DFT results

the reaction MoO2(acac)2* → MoO2(CH3C(O)CC(CH3)O)(acac)* + H* on Mo(110) precovered with 3.4 C2H5 per nm² (1.75 nm² cell, acac: acetylacetonate) was studied in rev-vdW-DF2, where its C-H distance in the transition state (breaking bond) equals 1.56 Å, its magnitude of the transition state's imaginary frequency (rigid slab) equals 1115 cm-1, its net Bader charge on the adsorbate in the transition state equals -3.13 e and its zero-point correction to the forward barrier equals -0.17 eV.
Within RPBE//r2SCAN+rVV10, the reaction 2 N (adatoms) → N2(g) (desorption of a group V dimer) at two adatoms in neighbouring hollows (bare N and bare N) on clean Al0.25Ga0.75N(0001) with N adatoms (not counting the cost of moving one adatom there from the 2×2 pattern, 1.04 nm² cell) (remark: not checked against measurements; a higher saddle may lie on the way; a spin crossing wasn't calculated; its electronic state is in doubt; one random arrangement of the alloy) is found to have an activation barrier of 2.26 eV.
A rhenium atom occupying a gallium lattice site in zinc blende GaP (N↑ − N↓ equivalent to 1 μB at q = +1 and 0 μB at q = 0) was studied in HISS, where its mass-weighted displacement ΔQ between the charge states (+1/0) equals 1.03 amu^½ Å and its largest displacement of an atom between the charge states (+1/0) equals 0.04 Å.
Within r2SCAN, an O atom (bonded to 4 In; to 5 In without the defect; 2.55 Å from the defect) at an O vacancy (charge +2; the missing O was bonded to 3 In and 1 Ga; nearest metals In at 2.1 Å, Ga at 2.4 Å, In at 2.5 Å, In at 2.7 Å and Ga at 3.3 Å) in amorphous In-Ga oxide (In:Ga = 3:1) (remark: such values missed their lab check; a learned potential made the glass) is found to have a quadrupole coupling C_Q of ¹⁷O of -2.51 MHz and a field-gradient asymmetry η of 0.80.
Within HSE06 on r2SCAN geometries, an O atom (bonded to 1 In and 2 Ga; 2.79 Å from the defect) at an O vacancy holding two H (charge 0; as two H on metals; the missing O was bonded to 1 In, 2 Ga and 1 Zn; nearest metals Ga at 2.0 Å, Ga at 2.2 Å, In at 2.3 Å, Zn at 2.8 Å and Ga at 3.4 Å) in amorphous oxide with a metal composition of In:Ga:Zn = 2:3:1 (remark: such values missed their lab check; a learned potential made the glass) is found to have a quadrupole coupling C_Q of ¹⁷O of 6.38 MHz.
Within rev-vdW-DF2, the band of the symmetric N-H stretch of hydrogen-bonded NH2 bonded to Si (mixed with the antisymmetric N-H stretch of weakly hydrogen-bonded NH2 bonded to Si; one mode per cell) at the reacting site before the step N-H* + SiMe3(NMe2) → N-SiMe3* + HNMe2 on amorphous Si₃N₄ slab bearing 4.3 NH₂ and 4.3 NH per square nanometer of surface (computational cell 1.2 nm² in area) (remark: not checked against measurements; one small patch, and a learned potential made the glass) is found to have an infrared intensity (per cell, field normal to the surface) of 0.6 km/mol.
A complex of a magnesium atom occupying a silicon lattice site and a tin atom occupying a silicon lattice site in α-quartz SiO₂ (P3₂21, No. 154) (charge -1, spin 1/2, about C1 symmetry, nucleus: Si with 4 O at 1.60 to 1.63 Å, 3.37 Å from the atom with the most spin) was studied in DD-PBE0 on HSE06 geometries (remark: HSE06, which gave the structure, may spread the hole too far), where its net spin on the atom (in its Voronoi cell) equals 0.002 electrons.
A nickel atom occupying a gallium lattice site in corundum-type Ga₂O₃ (300 K, defect conc. 1E20/cm3, q = -1, 2 unpaired e⁻, relaxation-time approx., excl. free-carrier scattering) was studied in HSE06 (partly with r2SCAN force constants) + T-matrix and Boltzmann transport (remark: the same calculation in r2SCAN missed its lab check on dopants that give free carriers; the defect's scattering is probably a little low; leaves out scattering by the defect's spin or reorientation), where its phonon frequency (below which 50% of the heat is carried) equals 2.6 THz and its phonon mean free path (below which 50% of the heat is carried) equals 60 nm.